With HSE06 ΔSCF on r2SCAN geometries, we obtain for a Zn atom (neighbours O at 1.91, 2.02, 2.06, 2.19 and 2.41 Å; nearest metal Ga at 2.79 Å) in low-density amorphous InGaZnO4 (5.53 g/cm³) (pristine, quenched model 1) (remark: not checked against measurements; a learned potential made the glass) a Zn 2p core-level shift (CLS) from the mean Zn binding energy in the pristine film of 0.18 eV.